DFT results

Crystal, Symmetry, System, Method, Remark, Result
As2CGeO, Cc, -, GGA-PBEsol, -, enthalpy of formation 0.0 eV/atom
Al2SbAs, P-4m2, 2 + 2 superlattice, PET-OMAD-S (machine-learned potential), -, cell volume per atom 26 Å^3/atom
AsCd4Cl2P, Pm, 2/2 superlattice, GGA-PBEsol, -, cell volume per atom 28 Å^3/atom
TiN, P63/mmc, -, r²SCAN, -, density of states within about 0.4 eV of the Fermi energy 0.367 states/eV per atom
IrO2, -, ultrathin sheet, r2SCAN+rVV10, -, density of states within about 0.2 eV of the Fermi energy 0.841 states/eV per atom
AgCuIn5Sn, P4mm, 2/2 superlattice, PET-MAD-S 1.6 (machine-learned potential), -, cell volume per atom 23 Å^3/atom
AuGeNiPd, P3m1, -, AM05, doubtful, density of states within about 0.4 eV of the Fermi energy 0.667 states/eV per atom
AgLi, R-3m, 1/1 superlattice, r2SCAN+D4, -, "density of states within about 0.4 eV of the Fermi energy 0.306 states/eV per atom; Drude plasma energy ħω_p averaged over directions 7.996 eV; ħω_p,ab 8.475 eV; c-axis Drude plasma frequency 6.940 eV; direction-averaged resistivity scaling figure of merit (ρ0λ) 8.886 10⁻¹⁶ Ω m²; bulk resistivity × MFP, basal plane 8.148 10⁻¹⁶ Ω m²"
S2Zr, -, "ultrathin sheet, bilayer, parallel stacking, S above subsurface S", HSEsol, -, electron affinity χ 5.2 eV
CHfNTi, P3m1, 3/3 superlattice, DFT-LDA, -, density of states within about 0.4 eV of the Fermi energy 0.289 states/eV per atom
ordered MgTe0.5Se0.5, P4/nmm, 2/2 superlattice, GGA-PBEsol, -, mh* (harmonic average over directions) 0.500 m₀
Co4NiPtCu2, P2/m, 2 + 2 superlattice, EAM (force field), -, cell volume per atom 12 Å^3/atom
ordered InSe0.5S0.5, -, "ultrathin sheet, double layer, interlayer rotation 180°, Se at the In top site", PBE+D3(BJ), -, unit-cell parameter a 3.939 Å; mean nearest-neighbour (NN) spacing 2.593 Å; separation of the outermost nuclei along the surface normal 13.53 Å; vertical separation of the two layer centers 8.252 Å
Mg2CdZnSe2S2, C2/m, 2 + 2 superlattice, revPBE, -, effective mass of electrons 0.28 m₀
ordered PbHf0.5Ti0.5N2, Pmc21, 2/2 superlattice, GGA-PBEsol, -, effective mass of electrons 0.49 m₀
CdF2, -, sheet, HSE, -, valence band maximum below the vacuum level 10.4 eV
Pb4C2SnGe, P3m1, 2 + 2 superlattice, GGA-PBE, -, cell volume per atom 26 Å^3/atom
GaCBr, -, "sheet, two layers, parallel, Br over Ga", PBE+D3(BJ), -, unit-cell parameter a 3.411 Å; mean nearest-neighbour (NN) spacing 2.073 Å; separation of the outermost nuclei along the surface normal 17.11 Å; vertical separation of the two layer centers 10.18 Å
ordered W0.5Mo0.5SeS, P-6m2, 2/2 superlattice, GFN1-xTB (tight binding), doubtful: it relaxed to a cell whose proportions differ from the given one's by over 8%, cell volume per atom 18 Å^3/atom
Bi2Se2Te, -, "ultrathin sheet, parallel bilayer, Se-on-Te stacking", HSE06@PBE, -, valence band maximum below the vacuum level 5.9 eV
NbSe2, -, ultrathin sheet, DFT-LDA, doubtful: it includes the strain energy of another functional's geometry, enthalpy of formation -0.8 eV/atom
S2W, -, "ultrathin sheet, parallel bilayer, S-on-W stacking", PBE+D3(BJ), doubtful, valence band maximum below the vacuum level 5.3 eV
CHfNZr, P4/mmm, -, SCAN, -, density of states within about 0.4 eV of the Fermi energy 0.226 states/eV per atom
Sn2GeSi, P-4m2, -, SCAN, doubtful: it includes the strain energy of another functional's geometry, enthalpy of formation 0.1 eV/atom